rutile SnO2, Ru_Sn defect, charge 0, spin 1, about D2h symmetry, nucleus: O with 1 Ru at 1.99 Å and 2 Sn at 2.10 Å, 1.99 Å from the atom with the most spin, mean of 2 alike by r2SCAN on HSE06 geometries (remark: in a test radical the isotropic part was over 25% off the all-electron value) => isotropic hyperfine parameter a for ¹⁷O -5.18 MHz, axial component of the ¹⁷O hyperfine tensor, (A∥ − A_iso)/2 -5.10 MHz
o-HfO2 (Pca21, no. 29), Y_Hf–Zr_Hf, charge +1, spin 1, about C1 symmetry, nucleus: O with 3 Hf at 2.13 to 2.27 Å and 1 O at 2.34 Å, with the most spin by PBEsol on HSE06 geometries (remark: the electron may be partly the host's own) => isotropic hyperfine parameter a for ¹⁷O -14.9 MHz, axial component of the ¹⁷O hyperfine tensor, (A∥ − A_iso)/2 -33.2 MHz, ¹⁷O quadrupole coupling constant -5.71 MHz, spin density integrated over the atom's Voronoi cell 0.449 electrons
tetragonal SrTiO3 (I4/mcm), Rh on Ti's site, charge 0, spin 1/2, about C1 symmetry, nucleus: O with 2 Ti at 1.93 to 1.98 Å and 2 Sr at 2.64 to 2.68 Å, 4.26 Å from the atom with the most spin by r2SCAN on HSE06 geometries (remark: some of the distortion may be the host's own; in a test radical the isotropic part was over 25% off the all-electron value) => isotropic hyperfine parameter a for ¹⁷O -1.80 MHz, axial component of the ¹⁷O hyperfine tensor, (A∥ − A_iso)/2 -1.56 MHz
c-In2O3, Mg_In–N_O, charge +2, spin 1, on the In site with 6 O at a mean 2.19 Å, about C1 symmetry, nucleus: O with 1 N at 1.26 Å and 1 Mg at 2.16 Å, 1.26 Å from the atom with the most spin by PBEsol on HSE06 geometries => isotropic hyperfine parameter a for ¹⁷O -8.90 MHz, axial component of the ¹⁷O hyperfine tensor, (A∥ − A_iso)/2 24.2 MHz, ¹⁷O quadrupole coupling constant -7.04 MHz, spin density integrated over the atom's Voronoi cell 0.560 electrons